compound	space group	case	functional	remark	result
monoclinic AgCNS	-	shear strain of +3% between the [010] and [100] directions	PET-OMat-S (machine-learned potential)	-	strain-induced change in total energy 0.269 meV atom⁻¹; stress in shear 0.158 GPa
monoclinic HfZrV10	#12	(001) in-plane biaxial strain of -0.8%	MACE-MPA-0 (machine-learned potential)	-	strain-induced change in total energy 0.876 meV atom⁻¹; mean in-plane stress σ∥ (positive = tensile) -1.179 GPa
CdHg3Te4	Amm2	+1.8% shear strain between [001] and [100]	HSE12	doubtful: the result may have an error that comes from the set-up or the analysis	strain-induced change in total energy 1.214 meV atom⁻¹; stress in shear 0.542 GPa
ZnAl4Sb4S	R3m	+1.12% shear strain between [0001] and [1-100]	PET-OMat-S (machine-learned potential)	-	strain-induced change in total energy 0.217 meV atom⁻¹; stress in shear 0.238 GPa
LiCuGa2Se4	I-4	+1.5% uniaxial strain along [110]	vdW-DF	-	strain-induced change in total energy 0.878 meV atom⁻¹; uniaxial tensile stress (negative in compression) 0.754 GPa
ilmenite-type calcium metastannate	-	(0001) in-plane biaxial strain of -2%	rigid-ion Morse (force field)	-	strain-induced change in total energy 9.343 meV atom⁻¹; mean in-plane stress σ∥ (positive = tensile) -5.690 GPa
monoclinic ZnGaAlS2O2	#5	(001) in-plane biaxial strain of -1%	MACE-MPA-0 (machine-learned potential)	-	strain-induced change in total energy 1.700 meV atom⁻¹; mean in-plane stress σ∥ (positive = tensile) -1.667 GPa
orthorhombic Al4P3Sb	#38	-2.4% uniaxial deformation along [100]	PET-OMAD-S (machine-learned potential)	-	strain-induced change in total energy 3.474 meV atom⁻¹; uniaxial tensile stress (negative in compression) -2.062 GPa
monoclinic calcium monoaluminate	#11	(001) in-plane biaxial strain of +0.8%	SevenNet-0 (machine-learned potential)	-	strain-induced change in total energy 1.441 meV atom⁻¹; mean in-plane stress σ∥ (positive = tensile) 2.675 GPa
Ni3C	R-3c	-1% uniaxial strain along [11-20]	MACE-MPA-0 (machine-learned potential)	-	strain-induced change in total energy 0.591 meV atom⁻¹; uniaxial tensile stress (negative in compression) -1.927 GPa
rhombohedral GaAlB3N5	#160	(0001) in-plane biaxial strain of +1.5%	LDA	-	strain-induced change in total energy 7.014 meV atom⁻¹; mean in-plane stress σ∥ (positive = tensile) 9.423 GPa
monoclinic KNaTl2I4	#10	+3% strain along the [100] axis, no transverse cell relaxation	PBEsol	-	strain-induced change in total energy 2.541 meV atom⁻¹; uniaxial tensile stress (negative in compression) 0.661 GPa